Calculated properties

Mg diffusion along the Σ5 (310)[001] symmetric tilt grain boundary in fcc Rh | RPBE (remark: the same calculation in r2SCAN missed its lab check; may depend on the cell's width) | activation energy including any defect formation (along [001]) 1.73 eV | activation energy in the easiest direction minus the bulk's -1.58 eV | activation energy in the easiest direction minus the bulk's, plus the segregation energy -2.08 eV
AlN, vacancy on the N sublattice paired with Al-site Ge, charge +1, spin 1/2, about Cs symmetry, nucleus: Al with 3 N at 1.86 to 1.87 Å, 3.14 Å from the atom with the most spin | DD-PBE0 on HSE06 geometries | quadrupole coupling eQVzz/h of ²⁷Al 18.1 MHz | net spin on the atom (in its Voronoi cell) 0.116 electrons
bilayer of GaSe-type Ga2SSe (Se-Ga-Ga-S from the bottom) on SnS2 sliding from AbC AbbA to AbC BccB stacking, anion positions in capital letters, lowest plane first, strained to remove the lattice mismatch | HSE06-D3(BJ) on r2SCAN+rVV10 geometries (remark: not checked against measurements) | change in the electrostatic potential step (vacuum above minus below) 12.3 mV | switchable 2D polarization (half the magnitude of the change in the vertical dipole per area) 0.054 pC/m
gaseous Cr(PF3)2, name: bis(trifluorophosphine)chromium | binary-encounter-Bethe (BEB) theory on G0W0 levels//ωB97X-D3(BJ) (remark: not checked against measurements) | electron-impact ionization rate coefficient (Maxwellian electrons, kT = 2 eV) 9e-16 m³/s | electron-impact ionization rate coefficient (Maxwellian electrons, kT = 3 eV) 4.5e-15 m³/s | electron-impact ionization rate coefficient (Maxwellian electrons, kT = 5 eV) 2.2e-14 m³/s | electron-impact ionization rate coefficient (Maxwellian electrons, kT = 10 eV) 1e-13 m³/s
Si(100)-(2×1), with one H on each dimer atom, C atom (in C5H12CuNO; bonded to 3 H and C) of the adsorbed product of the step Si-H* + Cu(dmap)2 → Si-Cu(dmap)* + Hdmap (dmap = 1-dimethylamino-2-propoxo), coverage 0.85 per nm² | PBEsol ΔSCF on r2SCAN+rVV10 geometries (remark: not checked against measurements; the product may have lower forms) | core-level C 1s binding-energy shift (relative to C bonded to 4 H in gaseous CH4) -1.61 eV
amorphous Ga-Zn oxide (Ga:Zn = 1:1), Ga atom (bonded to 4 O; 3.05 Å from the defect) at interstitial H (charge +1; as a hydroxyl; nearest metals Zn at 2.3 Å, Zn at 2.3 Å, Ga at 2.4 Å, Zn at 2.5 Å and Ga at 3.0 Å) | HSE06 on r2SCAN geometries (remark: such values missed their lab check; a learned potential made the glass) | quadrupole coupling C_Q of ⁷¹Ga -9.9 MHz
bare tetragonal W2N(001), of the β-Mo2N type, etch step *W + *NH2 + HF(g) → *W-F + NH3(g) (HF turning NH2 into NH3; once the site has reacted with 2 HF), A = 1.46 nm² per surface cell | rev-vdW-DF2//r2SCAN+rVV10 (remark: not checked against measurements; its electronic state is in doubt; the surface is metastable, as it has a lower form) | activation barrier (from the adsorbed state) 0.70 eV | transition-state energy (relative to the separated reactants) -0.02 eV | reverse barrier (from the adsorbed products) 1.26 eV
amorphous In-Ga oxide (In:Ga = 1:2), O atom (neighbours Ga at 1.91 Å (which has 4 O), Ga at 1.91 Å (5 O), In at 2.12 Å (6 O), In at 2.58 Å (6 O)), defect-free, quenched sample 4, 1 eV broadening, energy scale calibrated to ZnO's measured peak | r2SCAN with half a core hole (remark: not checked against measurements; a learned potential made the glass) | peak cross-section of the O K-edge absorption (1st of 3 peaks) 0.96 Mb | peak cross-section of the O K-edge absorption (2nd of 3 peaks) 1.16 Mb | peak cross-section of the O K-edge absorption (3rd of 3 peaks) 1.07 Mb